When BiSbSSeTe [C2/m] is calculated with SevenNet-0 (machine-learned potential) (remark: doubtful: it includes the strain energy of another functional's geometry), the energy of mixing from Sb2SSeTe and Bi2SSeTe in the C2/m structure is -4.112 meV/atom.

We ran OFR2 on BiSb3S2Se2Te2 [Cm] (remark: doubtful: it includes the strain energy of another functional's geometry) and found that its energy of mixing from Sb2SSeTe and Bi2SSeTe in the C2/m structure is -1.903 meV/atom.